DFT results

We ran hybrid DFT (HSE06) on the (100) surface plane of HfVGe in P4/nmm, No. 129 (slab thickness = 3.7 Å) (remark: doubtful: it includes the strain energy of another functional's geometry) and found that its E_surf is 2.5 J m-2. We ran r2SCAN+rVV10 on the (112̄0) surface plane of Co₃Cu in R3̄m, No. 166 (slab thickness = 6.1 Å) (remark: doubtful: it includes the strain energy of another functional's geometry) and found that its E_surf is 2.7 J m-2. We ran DFT (PBEsol) on the (110) surface plane of MoRuAl in I4mm, No. 107 (slab thickness = 10.4 Å) and found that its E_surf is 2.7 J m-2. We ran DFT (PBEsol) on the (110) surface plane of ordered Mg₀.₅Hg₀.₅Te in I4̄2d, No. 122 (slab thickness = 6.8 Å) and found that its E_surf is 0.3 J m-2. When the (100) surface plane of TiNi₅Cu₂ in I4/mmm, No. 139 (slab thickness = 5.4 Å) is calculated with DFT (PBEsol), the E_surf is 2.5 J m-2. We ran hybrid DFT (HSE06) on the (100) surface plane of BiVO₄ in C2, No. 5 (slab thickness = 9.5 Å) and found that its E_surf is 0.4 J m-2. We ran DFT (r2SCAN) on the (010) surface plane of Sn₃Si₆C in Imm2, No. 44 (slab thickness = 5.9 Å) and found that its E_surf is 1.1 J m-2. We ran DFT (PBEsol) on the (100) surface plane of LaCo₂Ga₅ in Immm, No. 71 (slab thickness = 4.0 Å) and found that its E_surf is 1.4 J m-2.